First-principles data

formula; space group; system; method; remark; result
HfW2S2Se4; P3m1, No. 156; -; r²SCAN; -; density of states within about 0.2 eV of the Fermi level 0.094 states/eV per atom
MoTi2Zr2C4; Cm, No. 8; -4.5% biaxial strain in the (001) plane, other dimensions held; GGA-PBEsol; -; "density of states within about 0.2 eV of the Fermi level 0.427 states/eV per atom; energy relative to the unstrained cell 94.46 meV/atom; mean in-plane stress, positive in tension -30.37 GPa"
ordered Ti2Sn0.5Si0.5C; P-6m2, No. 187; +1% uniaxial strain along [11-20], other dimensions held; vdW-DF-cx; -; density of states within about 0.2 eV of the Fermi level 0.411 states/eV per atom
Nb2Ti2Ge3; R-3m, No. 166; -; WC; doubtful: the average over energy may be far from the value at the Fermi level itself, and can even change the other way; density of states within about 0.2 eV of the Fermi level 0.411 states/eV per atom